DFT results

We ran HSE06 on Na on In's site in InAl3As4 [P-43m] (an ordered alloy, with the pure elements as reservoirs) (remark: not converged with the cell's size; not checked against measurements) and found that its formation energy (charge -1, Fermi level at VBM) is 3.16 eV. We ran RPBE on r²SCAN geometries on a PKA on the Sb sublattice of cubic AlSb [F4̄3m] (primary knock-on atom with 4 bonds to Al, given 14.3 eV of kinetic energy along [1 0.08 0.09], 55° from head-on with a bonded neighbor, aimed 1.6 Å wide of the Al atom 4.9 Å ahead, one 144-atom simulation at 0 K) (remark: not checked against measurements) and found that its stored defect energy after relaxation is 6.66 eV. When a Si₂Ge-back-bonded Ge dangling bond near the interface of SiO₂ with strain-free Si₀.₂₅Ge₀.₇₅(001) (0.9 Å into the Si0.25Ge0.75 from interface 1, total charge 0, reaction: Ge-H + H′2 → Ge-H′ + HH′) is calculated with r2SCAN (remark: one path at one site in one model; the products have a lower arrangement; the same calculation in HSE06 missed its lab check), the reverse reaction barrier is 2.27 eV and the reaction energy, ΔE is 0.72 eV. When K on Zn's site in wurtzite ZnO [P63mc] (charge 0, spin 1/2, about Cs symmetry, nucleus: Zn with 4 O at 1.95 to 1.98 Å, 4.67 Å from the atom with the most spin, mean of 2 alike) is calculated with HSE06, the spin-up minus spin-down electron count in the atom's Voronoi cell is 0.002 electrons, the integrated p spin density inside the atomic PAW sphere is 0.001 electrons and the integrated d spin density inside the atomic PAW sphere is 0.002 electrons. When the Er_Ca defect in α-CaF₂ is calculated with r2SCAN, the QTAIM charge of the Er atom with the defect in the +1 charge state is 2.39 e. We ran harmonic transition-state theory on optB88-vdW//rev-vdW-DF2 on the reaction Rh(acac)(cod)* → Rh(cyclo[CH2CH2CHCHCH2CHCHCH])(acac)* + H* on Rh(211) precovered with 7.9 O per nm² (1.78 nm² cell, acac: acetylacetonate, cod: 1,5-cyclooctadiene) (remark: the same calculation in rev-vdW-DF2 missed its lab check on clean surfaces' barriers; the barrier may be too high, as the path starts above the reactants' lowest state; the surface itself rearranges; any barrier to entering the layer is left out; may be too fast, as any rise to the separated fragments isn't counted) and found that its log10 of the reactive sticking coefficient at 300 °C, neglecting site blocking by the layer is 0.0. We ran r²SCAN+rVV10 + transition-state theory with a kT/h prefactor on an O vacancy (V_O) near the interface in La-doped HfO₂ on SiO₂ on Si(001) (0.3 Å into the amorphous SiO2 from interface 3, the second interface of SiO2 with HfO2, total charge 0, reaction: the O vacancy + H2 → 2 H on its cations) (remark: one path at one site in one model; not checked against measurements) and found that its log10 k_−1 (k_−1 in s⁻¹, reverse step, ZPE-corrected) at 125 °C is -2.1 and its log10 k_−1 (k_−1 in s⁻¹, reverse step, ZPE-corrected) at 400 °C is 4.2. We ran r²SCAN molecular dynamics on the recoil ejection of Ti from the surface of bare TiN(111), ending in Ti (kick along the outward normal to the Ti atom, which has 3 Ti-N bonds to the surface and is outermost, 0.93 nm² cell at 0 K, one trajectory after a recoil of 7.34 eV) and found that its normal translational energy En of Ti at time 9.78 fs is 6.29 eV, its normal translational energy En of Ti at time 21.21 fs is 4.73 eV, its normal translational energy En of Ti at time 34.05 fs is 4.03 eV, its normal translational energy En of Ti at time 45.49 fs is 3.53 eV, its normal translational energy En of Ti at time 60.27 fs is 2.97 eV and its normal translational energy En of Ti at time 73.88 fs is 2.30 eV. When randomly distributed Mg_Ta substitutional defects in cubic Ta [Im3̄m] (3.0 for every 100 atomic sites of the perfect crystal) is calculated with PBEsol, the typical Mg–Mg nearest-neighbor distance is 4.72 Å, the typical distance d(Mg–Ta) to the closest Ta atom is 2.89 Å and the typical Ta–Ta nearest-neighbor distance is 2.81 Å. We ran r²SCAN+rVV10 on a surface O atom (bonded to H, Si and Ge; 1.4 Å below the adsorbate-free surface's top heavy atom) beside intact adsorbed RuO4 on Si₀.₅Ge₀.₅(100) passivated with OH on the Si end and H on the Ge end of every dimer, switching sides from one dimer to the next in the row (at a coverage of 0.82/nm²) (remark: one random arrangement of the alloy; at best metastable, as a reacted form is lower; a bond of the surface opens) and found that its oxygen–hydrogen bond length is 0.97 Å, its oxygen–silicon bond length is 1.77 Å and its oxygen–germanium bond length is 2.01 Å. We ran PBEsol on r²SCAN geometries on solute Sb atoms in trigonal Ta₂C [P3̄m1] (element-rich limits at μi = μi(pure element) or where a vacancy formation energy reaches zero, other compounds neglected) (remark: not checked against measurements) and found that its Ta-rich equilibrium activation enthalpy of interstitial diffusion, with its most stable site as the zero of energy is 7.52 eV and its C-rich equilibrium activation enthalpy of interstitial diffusion, with its most stable site as the zero of energy is 8.52 eV. When the band of the rock of CH3 bonded to N (mixed with the antisymmetric deformation of CH3 bonded to N; the highest in wavenumber of 3 such; 2 modes per cell) at the reacting site before the step N-Hf(NH2)(NMe2)2* + NH3 → N-Hf(NH2)2(NMe2)* + HNMe2 (earlier: Hf(NMe2)4 binds at N-H and loses NMe2 as HNMe2, then NH3 replaces the grafted group's NMe2 with NH2, releasing HNMe2) on (0001) face of beta-Si₃N₄ carrying 6.0 NH₂ sites and 6.0 NH sites per nm² (cell area 1.5 nm²) is calculated with PBEsol (remark: such values missed their lab check in r2SCAN+rVV10), the intensity-weighted band center in the harmonic approximation is 1218 1/cm. We ran RPBE on rescaled rev-vdW-DF2 geometries on Sc substituted for one Si atom 0.3 Å below the Si-terminated C49-TiSi₂(021) surface (a<c<b cell choice) (remark: the same calculation in rev-vdW-DF2 missed its lab check on pure metals; the real surface would probably be partly covered by its own adatoms) and found that its formation energy of substitutional Sc on the Si site (referenced to the elemental solids) is -0.26 eV and its E_seg (vs. equivalent site 5.1 Å deep, negative when this site is preferred) is -1.65 eV. We ran HSE06 on r²SCAN geometries on MgZnO2 (Pmc21) with Cl on 3.12% of the O sites (1.3×10²¹ cm⁻³) (ordered alloy, periodic array of neutral dopants, site beside 2 Mg and 2 Zn, at the undoped r2SCAN lattice, site symmetry m, no spin-orbit coupling) (remark: not checked against measurements; another form is close in energy, and other methods may prefer it) and found that its relative band velocity at EF (doped/undoped, with the dopant-array band-folding correction) is 1.02, its Fermi-surface spectral weight of the unfolded band is 98 %, its relative Cl weight in the band's Fermi-surface states is 1.8 % and its projected weight of the undoped band on the atom to be replaced, at the Fermi surface is 2.0 %. When a freestanding 3.12 nm (001) film of tetragonal WSi₂ [I4/mmm] (24 atomic planes, both surfaces ending in Si 1.29 Å above the adjacent W plane as cut) is calculated with PBEsol on rescaled r²SCAN geometries, the N(EF) is 0.161 states/(eV atom). We ran LAK on r²SCAN geometries on an O atom (bonded to 1 In, 1 Ga and 1 Zn; to 1 In and 2 Ga without the defect; 3.16 Å from the defect) at interstitial H (charge -1; as a hydroxyl; nearest metals In at 2.4 Å, Ga at 2.5 Å, Ga at 2.7 Å, In at 2.8 Å and In at 2.8 Å) in In-Ga-Zn oxide (amorphous, 1:4:1 metal atomic ratio) (remark: such values missed their lab check; a learned potential made the glass; metals trap two of the electrons, and in HSE06 such forms are almost never as stable as charge +1; includes a lasting rearrangement of the glass) and found that its ¹⁷O C_Q is 5.38 MHz. We ran PBEsol ΔSCF on r²SCAN geometries on the (Y_Zr–Y_Zr) defect complex in ordered Hf₀.₅Zr₀.₅O₂ [Pc] (polar orthorhombic phase, Hf and Zr in alternate (001) planes, charge 0, atom: Y with 8 O at 2.16 to 3.05 Å, part of the defect) (remark: such values missed their lab check, which had only other elements) and found that its Y 3d core-level shift with respect to Y_Hf in the -1 charge state is 0.13 eV. We ran r2SCAN on an O atom (bonded to 3 Ga; 3.28 Å from the defect) at interstitial H (charge -1; as H on metal; nearest metals Ga at 1.5 Å, Ga at 2.7 Å, Ga at 2.8 Å, Ga at 2.9 Å and Ga at 3.1 Å) in In-Ga-O in the amorphous phase (In:Ga at. ratio 1:5) (remark: not checked against measurements; a learned potential made the glass; usually not the lowest form at this charge; without the cell's charged background, about 0.2 eV higher per unit of positive charge; with the core hole its sign may differ) and found that its initial-state O 1s core-level binding energy shift relative to the O average in the defect-free film is -0.19 eV and its O 1s binding energy shift in the initial-state approximation, relative to the same atom without the defect is -0.07 eV. When the gas-phase ligand exchange Ir(hfac)(CO)2 + Si2H6 → IrH(CO)2 + CF3C(O)CHC(CF3)OSiH2SiH3 (hfac: hexafluoroacetylacetonate) is calculated with r²SCAN-D4//ωB97X-D3(BJ) (remark: not checked against measurements; DFT didn't confirm the whole path; part of the path wasn't followed, so the barrier may be higher), the H(TS) − ΣH(isolated starting reactants) at 298 K for step 1 of 2 on the singlet path is 64.8 kJ/mol. When an As atom (bonded to 3 H, and to Hf of the surface) of intact adsorbed AsH3 on aminated m-HfO₂(001) with 3.8 bridging NH₂/nm² and 3.8 bridging OH/nm² (at a coverage of 0.95/nm²) is calculated with r²SCAN on r²SCAN+rVV10 geometries (remark: the surface is metastable, as it has a lower form), the Q_Bader of As (ground state) is 0.72 e, the As Bader charge (core-hole state, incl. hole charge) is 0.57 e and the core-hole-induced increase in the adsorbate's Bader electron count (overestimates CT) is 0.19. When the reaction N2H4(g) → NH2* + NH2* (dissociative adsorption; NH2 goes to the Al adatom and NH2 to the N rest atom) at an adatom and the nearest rest atom (bare Al and bare N) on 2×2 Al adatom structure of clean AlN(0001̄) (1.00 nm² surface cell) is calculated with rev-vdW-DF2//r²SCAN+rVV10 (remark: not checked against measurements), the adsorption energy before reaction, E(adsorbed) − E(separated) is -2.01 eV and the E(product) − E(separated reactants) is -3.03 eV. We ran TASK on r²SCAN geometries on Te-doped BAs (F-43m, 5.7×10²⁰ cm⁻³, 1.56% of As sites substituted) (neutral dopants on a regular lattice, r2SCAN cell of the dopant-free crystal, SOC off) (remark: not checked against measurements) and found that its VBM energy of the doped crystal relative to the pristine VBM, after alignment at the host cores is -0.028 eV, its retained spectral weight at the valence band maximum (VBM) is 100 %, its Te contribution to the valence band maximum is 0.9 %, its energy shift of the bottom of the conduction band on doping, with the cores of the host atoms lined up is -0.064 eV, its unfolded weight at the conduction band edge Ec is 99 % and its percentage contribution of tellurium to the conduction band minimum (CBM) is 4.4 %. We ran rev-vdW-DF2 with HSE06 band edges on the Cuᵢ defect in cubic ordered AlSb₀.₁₂₅As₀.₈₇₅ [F4̄3m] (chemically ordered alloy, elemental reservoirs (Δμi = 0 for all species)) (remark: a lower state may be missing; not checked against measurements) and found that its midgap formation energy is 1.21 eV and its most stable charge state with the Fermi level at midgap is 1 e. We ran B2GP-PLYP-D3(BJ)//ωB97X-D3(BJ) on the gas-phase ion-pair formation e⁻ + SiF3(SMe) → SiF3⁻ + SMe⁺ (rearranged) + e⁻ (remark: not checked against measurements) and found that its thermochemical onset at 0 K is 9.53 eV. When vacancy-mediated Fe diffusion in hexagonal TaB₂ [P6/mmm] (substitutional on the Ta site, paired with V_Ta) is calculated with RPBE on r²SCAN geometries, the magnetic moment of Fe at the transition state is 0 Bohr magnetons. We ran r2SCAN on a Zn atom (bonded to 4 O; 3.78 Å from the defect) at an O vacancy holding one H (charge -1; as H on metal; the missing O was bonded to 2 In and 1 Ga; nearest metals Ga at 1.6 Å, In at 1.6 Å, In at 2.8 Å, Ga at 3.2 Å and Zn at 3.5 Å) in amorphous In-Ga-Zn oxide (In:Ga:Zn = 2:1:2) (remark: not checked against measurements; a learned potential made the glass; it may ionize in a larger cell; metals trap two of the electrons, and in HSE06 such forms are almost never as stable as charge +1; without the cell's charged background, about 0.2 eV higher per unit of positive charge; with the core hole its sign may differ) and found that its initial-state Zn 1s core-level binding energy shift relative to the Zn average in the defect-free film is 0.12 eV and its Zn 1s binding energy shift in the initial-state approximation, relative to the same atom without the defect is 0.23 eV. When an In atom (bonded to 5 O; 3.94 Å from the defect) at an O vacancy (charge +2; the missing O was bonded to 2 In and 2 Zn; nearest metals Zn at 2.1 Å, Zn at 2.3 Å, In at 2.4 Å, In at 2.4 Å and Zn at 2.8 Å) in In-Zn-O in the amorphous phase (In:Zn at. ratio 1:2) is calculated with LAK on r²SCAN geometries (remark: such values missed their lab check, which had only other elements; a learned potential made the glass; includes a lasting rearrangement of the glass), the ¹¹⁵In NQCC (C_Q) is 163 MHz. When a C atom (in C11H10Co2O5; bonded to 2 C and 2 Co) of the adsorbed product of the step CCTBA → CO* + C11H10Co2O5* (CCTBA dissociates at its Co-C bond) on clean (0001) face of Al₂O₃ in the alpha phase (at a coverage of 0.73/nm²) is calculated with r²SCAN on r²SCAN+rVV10 geometries (remark: the product may have lower forms), the Q_Bader of C (ground state) is -0.26 e, the C Bader charge (core-hole state, incl. hole charge) is -1.17 e and the core-hole-induced increase in the adsorbate's Bader electron count (overestimates CT) is 0.20. We ran HSE06-D3(BJ)//r²SCAN+rVV10 on a neutral N atom on Si's site in clean Si(001)-2×1 (4-dimer supercell) (1.18 nm² surface cell) (remark: r2SCAN+rVV10 missed its lab check; includes a rearrangement of the surface; the dopant has lost some of that site's bonds) and found that its segregation energy from layer 9 to layer 2, negative if favorable is -1.07 eV. When the band of the O-H stretch of weakly hydrogen-bonded OH bonded to two Zn (one mode per cell) at the reacting site before the step O-H* + O-MoO2Cl* → (O)2MoO2* + HCl (earlier: MoO2Cl2 binds at O-H and loses Cl as HCl) on OH-terminated amorphous InGaZnO₄ (6.9 OH nm⁻²) (cell area 1.2 nm²) is calculated with PBEsol (remark: not checked against measurements; one small patch, and a learned potential made the glass), the integrated IR absorption intensity per cell, polarised along the surface normal is 33 km/mol. We ran r2SCAN on an O atom (bonded to 4 In; 3.52 Å from the defect) at interstitial H (charge -1; as a hydroxyl; nearest metals Ga at 2.6 Å, Ga at 2.7 Å, In at 2.7 Å, In at 2.8 Å and In at 3.2 Å) in In-Ga-Zn oxide (amorphous, 3:1:1 metal atomic ratio) (remark: not checked against measurements; a learned potential made the glass; metals trap two of the electrons, and in HSE06 such forms are almost never as stable as charge +1; without the cell's charged background, about 0.2 eV higher per unit of positive charge; with the core hole its sign may differ) and found that its initial-state O 1s core-level binding energy shift relative to the O average in the defect-free film is -0.27 eV and its O 1s binding energy shift in the initial-state approximation, relative to the same atom without the defect is -0.67 eV. We ran r²SCAN on HSE06 geometries on the (N_O–N_O) defect complex in anatase TiO₂ (charge +1, spin 1/2, about Cs symmetry, nucleus: Ti with 4 O at 1.84 to 1.93 Å and 2 N at 1.90 to 2.23 Å, 2.23 Å from the atom with the most spin) (remark: not checked against measurements; this charge is never the stable one) and found that its ⁴⁷Ti quadrupolar coupling constant is 6.71 MHz.